First-principles data

Nb2AlLuO8 in #1, Ti incorporated on the Nb sublattice (Ti_Nb) (6-fold site), substituted fraction x = 1/6
functional: PET-OMat-S+D3(BJ) (machine-learned potential)
substitution energy E_sub: 0.3 eV

MoCrY2CSi2 in #8, W incorporated on the Cr sublattice (W_Cr), substituted fraction x = 1/4
functional: r2SCAN+rVV10
remark: doubtful: it includes the strain energy of another functional's geometry
substitution energy E_sub: -0.1 eV

AlGa5P5As in #156, N incorporated on the P sublattice (N_P) (site 1 of 5), substituted fraction x = 1/15
functional: PBEsol
substitution energy E_sub: 0.8 eV

In5AlAs4Sb2 in P1, Bi substituting for Sb (next to 1 Al and 3 In), 1 in 4
functional: r2SCAN
substitution energy E_sub: 0.5 eV

InPd in #221, Bi incorporated on the Pd sublattice (Bi_Pd), substituted fraction x = 1/16
functional: optB88-vdW
remark: doubtful: it includes the strain energy of another functional's geometry
substitution energy E_sub: 2.5 eV

GeSe2 in #122, Sn incorporated on the Ge sublattice (Sn_Ge), substituted fraction x = 1/10
functional: PET-OMat-S (machine-learned potential)
substitution energy E_sub: -0.2 eV

kesterite ZnCu2GeTe4, Fe incorporated on the Ge sublattice (Fe_Ge), substituted fraction x = 1/4
functional: r2SCAN+rVV10
remark: doubtful: it includes the strain energy of another functional's geometry
substitution energy E_sub: 0.4 eV

BiHf2Ba3O9 in #147, Sr incorporated on the Ba sublattice (Sr_Ba) (site 2 of 2), substituted fraction x = 1/9
functional: PBEsol
substitution energy E_sub: 0.3 eV

GaCu6O8 in #139, Co incorporated on the Cu sublattice (Co_Cu), substituted fraction x = 1/12
functional: HSE06
remark: doubtful: the cell isn't fully relaxed
substitution energy E_sub: -7.5 eV

TiO in P-62m, Ta substituting for Ti (6-fold site), 1 in 18
functional: r2SCAN
substitution energy E_sub: 2.5 eV

rhombohedral TaBiBa2O6, Co incorporated on the Bi sublattice (Co_Bi), substituted fraction x = 1/4
functional: r2SCAN+rVV10
remark: doubtful
substitution energy E_sub: 0.8 eV

Hf4Ba5S13 in #139, Ca incorporated on the Ba sublattice (Ca_Ba) (site 2 of 3), substituted fraction x = 1/10
functional: PBEsol
substitution energy E_sub: 1.4 eV

Ca2Pd3Zn in R-3m, Sr substituting for Ca, 1 in 8
functional: MACE-MPA-0 (machine-learned potential)
substitution energy E_sub: 0.3 eV

Y8CTe3S3 in R-3m, Se substituting for S, 1 in 6
functional: r2SCAN
substitution energy E_sub: 0.6 eV

Ba2SrSeO6 in Fm-3m, Br substituting for O, 1 in 24
functional: MACE-MPA-0 (machine-learned potential)
substitution energy E_sub: 3.0 eV

cubic antiperovskite Ca3GeO in Pm-3m, As substituting for O, 1 in 7
functional: SCAN
remark: doubtful: it includes the strain energy of another functional's geometry
substitution energy E_sub: 7.2 eV

ordered CuIn0.5Al0.5O2 in #51, Mg incorporated on the Cu sublattice (Mg_Cu) (site 1 of 2), substituted fraction x = 1/8
functional: PET-MAD-S 1.6 (machine-learned potential)
substitution energy E_sub: -1.5 eV

SrPSe3 in #14, Te incorporated on the Se sublattice (Te_Se) (site 2 of 3), substituted fraction x = 1/24
functional: r2SCAN+D3(BJ)-ATM
substitution energy E_sub: 0.7 eV

Ti2ZnN in P63/mmc, Au substituting for Ti, 1 in 16
functional: r2SCAN
substitution energy E_sub: 2.5 eV

3R-GaSe, Ti incorporated on the Se sublattice (Ti_Se) (site 1 of 2), substituted fraction x = 1/14
functional: LDA
remark: doubtful: it includes the strain energy of another functional's geometry
substitution energy E_sub: 3.3 eV

NbRhCuIn in F-43m, V substituting for Nb, 1 in 8
functional: AM05
remark: doubtful: it includes the strain energy of another functional's geometry
substitution energy E_sub: 0.6 eV

SnH2F2 in #4, In incorporated on the Sn sublattice (In_Sn), substituted fraction x = 1/6
functional: optPBE-vdW
remark: doubtful: it includes the strain energy of another functional's geometry
substitution energy E_sub: 1.2 eV

MnCuTlSe2 in #119, Bi incorporated on the Mn sublattice (Bi_Mn), substituted fraction x = 1/5
functional: PET-OMat-S (machine-learned potential)
remark: not the ground state
substitution energy E_sub: 1.4 eV

NiCo4Fe3B4 in #35, Zn incorporated on the Fe sublattice (Zn_Fe) (next to 4 B, 8 Co, 1 Fe and 2 Ni), substituted fraction x = 1/9
functional: PBEsol
substitution energy E_sub: 0.8 eV

Pd13Te3 in #227, Cl incorporated on the Te sublattice (Cl_Te) (site 2 of 2), substituted fraction x = 1/6
functional: PBEsol
substitution energy E_sub: 1.9 eV

CuSr2O2Cl in #166, S incorporated on the O sublattice (S_O), substituted fraction x = 1/8
functional: PBEsol
substitution energy E_sub: 2.4 eV

ordered Sc0.875Ga0.125N in #12, O incorporated on the N sublattice (O_N) (site 2 of 4), substituted fraction x = 1/24
functional: r2SCAN
substitution energy E_sub: -3.2 eV

Ta3B4 in #71, Pb incorporated on the Ta sublattice (Pb_Ta) (7-fold site), substituted fraction x = 1/15
functional: BEEF-vdW
remark: doubtful: it includes the strain energy of another functional's geometry
substitution energy E_sub: 7.3 eV

ordered Hf0.5Zr0.25Ti0.25O2 in #111, Nb incorporated on the Ti sublattice (Nb_Ti), substituted fraction x = 1/4
functional: r2SCAN
substitution energy E_sub: 2.2 eV

rhombohedral FeBiO3 in #161, Cr incorporated on the Bi sublattice (Cr_Bi), substituted fraction x = 1/8
functional: r2SCAN+rVV10
substitution energy E_sub: -1.2 eV

MgB4 in #62, Sc incorporated on the Mg sublattice (Sc_Mg), substituted fraction x = 1/8
functional: r2SCAN
substitution energy E_sub: -0.7 eV

arsenopyrite-type IrN2, Cr incorporated on the Ir sublattice (Cr_Ir), substituted fraction x = 1/16
functional: MACE-MPA-0 (machine-learned potential)
remark: doubtful
substitution energy E_sub: -1.8 eV